DFT results

- RaTiO3 [R3m, No. 160]: r2SCANh magnetic moment per atom 0.00 μ_B/atom
- ThC8 [Pmmm, No. 47]: r2SCAN+rVV10 magnetic moment per atom 0.00 μ_B/atom
- Hf5Sn2Se12 [C2/m]: r2SCAN+rVV10 ΔEf -1.26 eV atom⁻¹
- NaTl2MoF6 [Fm-3m, No. 225], bands: r2scan: r2SCAN bandwidth W of the frontier d states 0.14 eV, dominant hopping parameter t for the frontier d bands 0.013 eV, energy spread of the frontier d-orbital levels 0.00 eV
- Na2Ba2Ir2O9 [P-3m1, No. 164], transition: Néel: r2SCAN linear response, mean field molecular-field Néel point from a linear-response calculation 401 K
- CsTaF6 [P63/mmc]: HSE06 computed E_gap 8.82 eV
- Ga4B9N9Se4 [R-3m, No. 166]: HSE06 computed minimum direct band gap 2.92 eV
- Mg2Al2S5 [P-3m1, No. 164]: r2SCAN+rVV10 crystallographic density Dx 2.45 g/cm³, energy relative to competing phases 29 meV/atom, cohesion energy 4.39 eV atom⁻¹
- LiInTe2 [I4/mcm]: r2SCAN magnetic moment per atom 0.00 μ_B/atom
- K2NiPtF6 [P4/m, No. 83]: r2SCAN+U maximum magnetic moment on an individual atom 1.70 μB, saturation magnetization 0.00 T
- ScCuGa [Imm2, No. 44]: r2SCAN crystallographic density Dx 6.01 g/cm³, energy relative to competing phases 7 meV/atom, density of states at the Fermi level 0.34 per eV per atom
- NaReO3 [P-1]: r2SCAN bulk modulus B 80 GPa
- Li4Ag2Sn [C2/m]: r2SCAN+rVV10 magnetic moment per atom 0.00 μ_B/atom
- InTaF6 [R-3]: r2SCAN+U atomic volume 19.0 Å³/atom
- MnRuRhP [P4/nmm]: r2SCAN magnetic moment per atom 1.25 μ_B/atom
- CsK2Sb [Fm-3m, No. 225]: PBE atomic volume 41.9 Å³/atom
- LuSi [Cmcm]: r2SCAN rigidity modulus 74 GPa, tensile modulus 180 GPa
- KNiCoF6 [Cccm, No. 66]: r2SCAN+U maximum magnetic moment on an individual atom 3.09 μB, saturation magnetization 0.00 T, FM stabilisation energy against the most favourable competing order -136 meV per magnetic atom
- Cs2KP7 [Cm, No. 8]: r2SCAN r2SCAN electronic dielectric constant 4.25
- K2NaYBi2 [P-4m2, No. 115]: r2SCAN+rVV10 magnetic moment per atom 0.00 μ_B/atom
- BiI3 [P42/m]: PBE crystallographic density Dx 5.96 g/cm³, energy relative to competing phases 237 meV/atom, cohesion energy 1.87 eV atom⁻¹ [experiment: BiI3 (R-3): cohesive energy = 1.62 eV per atom (heats of formation); BiI3 (trigonal, D0_5 type, R-3): density = 5.778 g/cm³]
- Rb2SnO2F2 [I4/mmm, No. 139]: r2SCAN+rVV10 computed E_gap 1.69 eV
- FeF2 [C2/m, No. 12]: r2SCAN+U crystallographic density Dx 4.08 g/cm³, energy relative to competing phases 39 meV/atom [experiment: FeF2 (rutile, P42/mnm): density = 4.28 g/cm³]
- Mg4TlSb2As [P4/mmm, No. 123]: r2SCAN magnetic moment per atom 0.00 μ_B/atom
- TaO2I [Cmcm, No. 63]: r2SCAN+rVV10 crystallographic density Dx 7.41 g/cm³, cohesion energy 6.25 eV atom⁻¹
- GeO2 [P-6m2, No. 187]: HSE06 magnetic moment per atom 0.00 μ_B/atom
- WMnFeB2 [Imm2, No. 44]: r2SCAN magnetic moment per atom 0.00 μ_B/atom
- TlHgF3 [R3c, No. 161]: r2SCAN r2SCAN electronic dielectric constant 3.49
- CaMg2MnH8 [P-3m1]: r2SCAN computed E_gap 0.56 eV
- K3MnS4 [P-6, No. 174]: r2SCAN+rVV10 computed E_gap 1.06 eV
- AgNO2 [Imm2]: r2SCAN magnetic moment per atom 0.00 μ_B/atom
- SrPbP2Se6 [Pc]: r2SCAN+rVV10 ΔEf -0.78 eV atom⁻¹